[r²SCAN] Mg2ScTaO6 [P4/mmm, no. 123]: E_form = -2.7 eV atom⁻¹
[LDA] ordered AlSe0.5S0.5 [P3m1, no. 156]: E_form = -0.8 eV atom⁻¹
[SevenNet-l3i5 (machine-learned potential)] La2BiAlO6 [R-3, no. 148]: E_form = -2.7 eV atom⁻¹
[MACE-MPA-0 (machine-learned potential)] CuScSn2O6 [R3]: E_form = -2.0 eV atom⁻¹
[r²SCAN] GaLuO3 [Imm2] (remark: doubtful: it includes the strain energy of another functional's geometry): E_form = -3.0 eV atom⁻¹
[SCAN] ordered SnReS3.5Se0.5 [P3m1, no. 156] (remark: doubtful: it includes the strain energy of another functional's geometry): E_form = -0.1 eV atom⁻¹
[r²SCAN] Cr3GaB4 [Pmmm, no. 47]: E_form = -0.2 eV atom⁻¹
[PBE+D3(BJ)] ordered Sn0.5Ge0.5SSe [P2/m, no. 10]: E_form = -0.3 eV atom⁻¹
[PBEsol+D3(BJ)] Ga2PAs [R3m], R3m order with 12% unlike pairs (remark: doubtful: it includes the strain energy of another functional's geometry): E_form = -0.3 eV atom⁻¹
[r²SCAN] trigonal K1.5Na0.5CrO4 (remark: doubtful: it includes the strain energy of another functional's geometry): E_form = -2.1 eV atom⁻¹
[PBE] Ho2Mn12Sb3P4 [P-6]: E_form = -0.4 eV atom⁻¹
[PBE] CuGaSiO4 [Cc]: E_form = -1.7 eV atom⁻¹